When oxygen vacancy in amorphous mixed In–Zn oxide, metal ratio In:Zn = 1:3 (153-atom sample no. 4, Fermi level at the conduction band minimum, against ½O2) is calculated with HISS (remark: a learned potential made the glass; not checked against measurements), the formation plus migration energy for long-range diffusion, from the lowest-energy site, charge state +2 is 4.31 eV.